DFT results

According to rev-vdW-DF2, the reaction H2* → 2 H* on Al-terminated Al3Ti(110) precovered with 3.6 N(CH3)2 per nm² (supercell area of 1.4 nm²) (remark: this method missed its lab check on clean surfaces' barriers; DFT didn't follow the whole path; the clean surface's value is doubtful) has a change in transition-state energy from the clean surface, with both energies relative to the gas of 0.04 eV.

At the r2SCAN on HSE06 geometries level, the point defect Pb_{Hf} in baddeleyite-type HfO2 (charge -1, spin 1/2, about C1 symmetry, nucleus: Pb with 7 O at 2.16 to 2.46 Å, part of the defect and with the most spin) (remark: this charge is never the stable one) shows a Voronoi spin population of the atom of 0.323 electrons.

According to ωB97M-V/SMD//B3LYP-D4 with no outer waters, aqueous [Zr(C6H5O3)(OH)(H2O)4]²⁺ (pentagonal bipyramidal, singlet, ligand bound by 1 carbonyl O and 1 phenolic O; ligand, in any protonation state: maltolate) has a highest occupied molecular orbital (HOMO) energy of -8.973 eV, a LUMO energy level (E_LUMO, potentially a diffuse state) of 0.077 eV, a continuum solvation energy of -842.3 kJ/mol and a μ (center-of-mass origin) of 16.47 D.

According to r2SCAN, a freestanding 1 nm thick membrane with (0001) surface orientation, made of Al3Cu2 (P-3m1) (10 atomic layers thick, terminated on each side by Al 0.95 Å above the next Cu plane before relaxation, current in the [11-20] direction at 300 K) (remark: not checked against measurements) has a ballistic electrical conductance per unit width with a rigid -0.2 eV shift of the Fermi level of 8.79 G₀/nm, a ballistic electrical conductance per unit width with a rigid -0.1 eV shift of the Fermi level of 9.27 G₀/nm, a ballistic electrical conductance per unit width with a rigid +0.1 eV shift of the Fermi level of 9.34 G₀/nm and a ballistic electrical conductance per unit width with a rigid +0.2 eV shift of the Fermi level of 8.23 G₀/nm.

According to r2SCAN on r2SCAN+rVV10 geometries, a free-standing (100) film of 6 cation layers cut from non-polar orthorhombic (Pbcn) ZrO2 (indexed on a 5.0 × 5.6 × 5.2 Å cell, with 1 HF taken up on each face per 29 Å² cell) (remark: not checked against measurements) has an E(parent bulk) − E(monoclinic P21/c bulk) of 125.9 meV per cation.

At the LC-ωPBE level, a Ge dangling bond (backed by two Si and one Ge) near the interface of SiO2 on relaxed Si0.75Ge0.25(001) (1.4 Å into the Si0.75Ge0.25 from interface 1, total charge 0, reaction: Ge• + H2 → Ge-H + H) (remark: one path at one site in one model; an end point may not be fully relaxed; the same calculation in HSE06 missed its lab check) shows a ΔE of reaction, isolated reactants to isolated products of 1.31 eV.

At the HSE06 ΔSCF level, a Zn atom (bonded to 4 O at 1.91 to 2.05 Å; 1.7 Å from the defect's centre; 5.2 Å into the amorphous In3GaZn2O8 from the interface) at an O vacancy (charge +2; 5.2 Å into the amorphous In3GaZn2O8 from the interface) in a stack of amorphous Al2O3/amorphous In3GaZn2O8 heterostructure (remark: atoms' shifts narrowly missed their lab check; one small model of the interface; includes a wider rearrangement of the stack) shows a Zn 2p BE shift vs. the same atom without the defect of 0.62 eV.

At the PBEsol level, the band of the Si-O stretch of OH bonded to Si (the higher in wavenumber of 2 such; one mode per cell) at the reacting site before the step O-H* + MoO2Cl2 → O-MoO2Cl* + HCl on 4H-SiC(0001) with 1 ML of OH atop the surface Si atoms (1.0 nm² surface cell) (remark: not checked against measurements; an idealized termination) shows an infrared intensity per cell for polarization perpendicular to the surface of 240 km/mol.

According to RPBE, a lone Ni adatom at a square-microfaceted A step on Pd(111) (remark: the slab's magnetism may be an artefact) has an energy change for attachment to the step from the lower terrace, relative to the terrace site of -0.727 eV.

According to r2SCAN+rVV10, a surface O atom (bonded to H and Si, and to Si of the adsorbate; donating an H bond to O; 0.1 Å below the adsorbate-free surface's top heavy atom) beside intact adsorbed SiH2 on Si(100)-(2×1) with one OH and one H coadsorbed on each dimer in a non-alternating arrangement along the row (areal coverage of 0.85 per square nanometer) (remark: the surface is metastable, as it has a lower form; at best metastable, as a reacted form is lower) has an interatomic distance between bonded O and H atoms of 0.98 Å, an interatomic distance between bonded O and Si atoms of 1.74 Å, an O(surface)-Si(adsorbate) bond distance of 1.89 Å and a r(H···O) as hydrogen-bond donor of 2.07 Å.

At the LAK on r2SCAN geometries level, an O atom (bonded to 3 In; 2.65 Å from the defect) at an O vacancy holding one H (charge +1; as H on metal; the missing O was bonded to 4 In; nearest metals In at 1.9 Å, In at 2.4 Å, In at 2.4 Å, In at 2.8 Å and Zn at 3.5 Å) in amorphous In-Zn oxide (In:Zn = 2:1) (remark: such values missed their lab check; a learned potential made the glass) shows a C_Q (e²qQ/h) of ¹⁷O of 4.16 MHz.

At the HSE06 level, interstitial O near the interface of amorphous HfO2 on amorphous InGaZn4O7 (2.4 Å into the amorphous HfO2 from interface 1, bonded to 3 Hf + 1 O at charge +2, bonded to 4 Hf at charge -2) (remark: one site in one model; a metastable level; includes a wider rearrangement of the stack; the defect moves or rebonds away from this site; not converged with the cell's size; this method missed its lab check; includes rebonding) shows a vertical defect level above the valence band edge of amorphous InGaZn4O7, charge state -1 to -2 of 3.11 eV, a reorganization energy in the final charge state, q = -1 → -2 of 1.79 eV and a ΔQ (-1/-2) of 6.4 amu^½ Å.

At the r2SCAN+rVV10 level, a Mo atom (bonded to O and 4 Cl, and to Si and Co of the surface) of intact adsorbed MoOCl4 on bare CoSi2(111), ending in a Si-Co-Si trilayer (coverage 0.91 per nm²) (remark: partly dissociated, with a bond stretched by over 18%; at best metastable, as a reacted form is lower) shows an interatomic distance between bonded Mo and O atoms of 1.90 Å, a length of the shortest molybdenum–chlorine bond of 2.30 Å, a length of the longest molybdenum–chlorine bond of 2.84 Å, a r(Mo_ads–Si_surf) of 2.61 Å, a r(Mo_ads–Co_surf) of 2.82 Å and a height h above the top non-H atom of the adsorbate-free slab of 1.9 Å.

At the r2SCAN level, an O vacancy with 2 N in place of 2 O beside it near the interface of amorphous HfO2 on amorphous In2O3 (5.4 angstroms inside the HfO2 (amorphous) from interface 1) (remark: one site in one model; a nearby site is lower; a lower state of another sort isn't counted; a lower structure may be missing; involves a charge at which two N have bonded as N2 or its anion; the defect moves or rebonds away from this site; an unsure charge correction; not checked against measurements) shows an energy of the passivating reaction with atom exchange against N2 and O2 molecules (negative when exothermic), Fermi level mid-gap in amorphous In2O3 of 3.72 eV.

According to r2SCAN ΔSCF on r2SCAN+rVV10 geometries, a Cl atom (bonded to Hf; Cl-Hf 2.36 Å) of intact adsorbed HfCl4 on bare β-Ga2O3(010) (coverage 0.73 per nm²) (remark: not checked against measurements; the surface is metastable, as it has a lower form; at best metastable, as a reacted form is lower; a bond of the surface opens) has a Cl 2p3/2 core-electron binding energy shift (ΔCEBE) relative to Cl bound to Hf in an isolated HfCl4 molecule of -2.05 eV, an initial-state term of ΔEB(Cl 2p3/2) relative to Cl attached to Hf in HfCl4 gas of -0.97 eV and a final-state term of ΔBE(Cl 2p3/2) vs. gas-phase HfCl4 (reference Cl bonded to Hf) of -1.08 eV.

According to RPBE on r2SCAN geometries, vacancy-mediated migration of Ag in AlTi2N (P6_3/mmc) (replacing aluminum, with an aluminum-site vacancy as its partner) (remark: not checked against measurements) has a solute–vacancy binding energy (positive = attractive) of -0.02 eV.

At the r2SCAN+rVV10 level, one Nb atom on free-standing monolayer 1H-MoSe2 with one Se vacancy in the upper face (remark: this method missed its lab check; the highest hop lies on one face, not in the crossing) shows an ETS − E_free atom for penetration through the sheet of -1.88 eV, an E_f of the penetration transition state (μ_Nb = bulk Nb) of 4.88 eV and an energy of the penetration transition state referenced to the adatom on the pristine sheet of 0.31 eV.

At the rev-vdW-DF2 level, SiH2Cl on Si-terminated Mo3Si(110) with a preadsorbed N(CH3)2 density of 3.7 × 10¹⁴ cm⁻² (supercell area of 1.35 nm²) (remark: the layer rearranges into a higher form than its reference, and a lower one may exist; the search may have missed a lower arrangement of the layer) shows a net atoms-in-molecules (AIM) charge of the adsorbate of -0.47 e, a ΔΦ_ads of 0.63 eV and a highest harmonic wavenumber of the adsorbate of 2028 cm^-1.

At the LAK on r2SCAN geometries level, an O atom (bonded to 4 In at 2.07 to 2.28 Å) (the lower in coupling of 2 such) in amorphous In2O3 (defect-free, quenched sample 6) (remark: such values missed their lab check; a learned potential made the glass) shows a C_Q (e²qQ/h) of ¹⁷O of -2.11 MHz.

According to r2SCAN, Ag_Ru at the Σ3 (111)[1-10] STGB in CsCl-type RuAl (Ru substitutional site, 1.2 Å off the boundary plane, 1 solute/0.62 nm²) (remark: not checked against measurements) has an impurity segregation energy with respect to a substitutional lattice site in bulk RuAl (negative if bound) of 0.75 eV.

At the ωB97M-V/SMD//B3LYP-D4 with no outer waters level, aqueous [Co(C2H4NO2)2(H2O)2]⁺ (octahedral, singlet, ligand bound by 2 amine N and 2 carboxyl O; ligand, in any protonation state: glycinate) shows a Co–O(carboxyl) Wiberg bond index of 0.44, a Wiberg bond index (WBI) for Co–N(amine) of 0.40 and a cobalt–water Wiberg bond order (WBO) of 0.27.

According to r2SCAN+rVV10, Sc,Mo co-doped antipolar orthorhombic Pbca Hf0.5Zr0.5O2 with 12.5% Sc and 6.25% Mo on the cation sites (σ = 0, single SQS configuration, Hf13Zr13Sc4Mo2O64) has an effective coordination number of Mo of 5.9, an average bond length lav of Mo of 1.950 Å, an effective coordination number of O of 3.3 and an average bond length lav of O of 2.116 Å.

At the HSE06 level, fluorine substituting for oxygen in amorphous indium gallium zinc oxide (In:Ga:Zn = 2:3:1) (3-site mean, cations around the defect anion: 2 In and 1 Ga, EC − EF = 0, ref. ½F2 and ½O2) (remark: a learned potential made the glass; not checked against measurements) shows a formation energy at charge +1 of -0.80 eV.

At the r2SCAN ΔSCF on r2SCAN+rVV10 geometries level, a C atom (in C4F6; bonded to 2 F and 2 C; one of 2 alike) of reacted hexafluorobutadiene (rearranged) on clean anatase TiO2(101) (areal coverage of 0.86 per square nanometer) (remark: not checked against measurements; other products may be lower) shows a C 1s binding energy minus that of C bonded to 2 F and C in gaseous C4F6 of 0.29 eV, a C 1s chemical shift in the initial-state approximation, referenced to carbon bonded to 2 F and one C in the free C4F6 molecule of 0.86 eV and a final-state contribution to the C 1s core-level shift relative to C bonded to 2 F and C in gas-phase C4F6 of -0.57 eV.